{"compound": "Ca8Rh2Cu", "space_group": "#8", "method": "r²SCAN", "electric field gradient (EFG) Vzz at rhodium nuclei [×10²¹ V/m²]": -5.58, "Rh-site field-gradient asymmetry parameter": 0.18, "electric field gradient (EFG) Vzz at copper nuclei [×10²¹ V/m²]": 2.03, "Cu-site field-gradient asymmetry parameter": 0.65, "magnitude of e²qQ/h at the Cu site [MHz]": 10.8, "highest nuclear quadrupole resonance frequency of copper [MHz]": 5.76}